OFR2 predicts that the (001) surface plane of Y-Co-Sn compound YCo₄Sn₆ (I4̄2m) (13.9 Å film) has an electronic DOS in a window of about ±0.2 eV centered on the Fermi energy of 0.634 states/eV per atom.

HSEsol gives the (110) surface plane of Mg-Sc-Zn compound Mg₂ScZn (P4mm) (13.3 Å film) an electronic DOS in a window of about ±0.2 eV centered on the Fermi energy of 0.490 states/eV per atom.

HSE12s predicts that the (100) surface of α-VIr (Cmmm) (8.6 Å film) has an electronic DOS in a window of about ±0.2 eV centered on the Fermi energy of 0.697 states/eV per atom.

DFT (LDA) predicts that Pd₃AsSe (C2/m) has an electronic DOS in a window of about ±0.2 eV centered on the Fermi energy of 0.582 states/eV per atom.

DFT-HSE06 gives the (101̄0) surface plane of Hg-Bi compound HgBi₂ (P3̄m1) (7.8 Å film) (remark: doubtful) an electronic DOS in a window of about ±0.2 eV centered on the Fermi energy of 0.419 states/eV per atom.

DFT-PBEsol predicts that the (101̄0) surface plane of Ni-Cu-Zn compound NiCu₂Zn₃ (P3̄m1) (7.1 Å film) has an electronic DOS in a window of about ±0.2 eV centered on the Fermi energy of 0.433 states/eV per atom.

DFT-r2SCAN gives the (112̄0) surface plane of calcium scandium boride CaScB₄ (P6/mmm) (6.3 Å film) an electronic DOS in a window of about ±0.2 eV centered on the Fermi energy of 0.243 states/eV per atom.

r²SCAN+SOC predicts that the (110) surface plane of gold germanide Au₈Ge (I4/mmm) (18.5 Å film) has an electronic DOS in a window of about ±0.2 eV centered on the Fermi energy of 0.361 states/eV per atom.